First-principles data

DFT (r2SCAN) run on MgIn2Ti(BO3)4 (space group P-1), (112) surface finished: ionization energy = 7.19 eV
hybrid DFT (HSE06) run on LiAgAl₂Se₄ (space group #82) finished: calculated band gap = 3.19 eV
r2SCAN+rVV10 run on CaGa₂Te₄ (space group #66) finished: density = 5.26 g/cm³, energy above competing phases = 22 meV/atom, cohesive energy = 3.42 eV/atom
DFT (r2SCAN) run on Pt₂TlIn (space group #59) finished: shear modulus = 31 GPa, Young's modulus = 85 GPa
r2SCAN+rVV10 run on Nb2Sn3C (space group P-3m1) finished: magnetic moment = 0.00 μB per atom
r2SCAN+U run on MgNi₂O₃ (space group #71) finished: elongation of the equilibrium shape = 1.01, flatness of the equilibrium shape = 1.01, share of the equilibrium shape on its main form of face = 67 %, mean surface energy of the equilibrium shape = 1.12 J/m², formation energy of a 5 nm particle = -1.752 eV per atom, sphericity of the equilibrium shape = 0.81
DFT (r2SCAN) run on Al₂Ti₄N₃ (space group #164), neutral Al monovacancy finished: change of the net moment by a vacancy = 0.00 μB
DFT (r2SCAN) run on La₃Pd₁₅Bi₂ (space group #194) finished: bulk modulus = 125 GPa